initially bare Si(100), with buckled dimers (p(2×2)), after adsorbing 5.1 Cl per nm² (1.18 nm² cell) was studied in r2SCAN+rVV10 (remark: from a provisional projection), where its mean Cl-Si ICOHP (added Cl bonded to 1 Si) equals -7.19 eV and its mean Cl-Si bond order ICOBI (added Cl bonded to 1 Si) equals 0.91.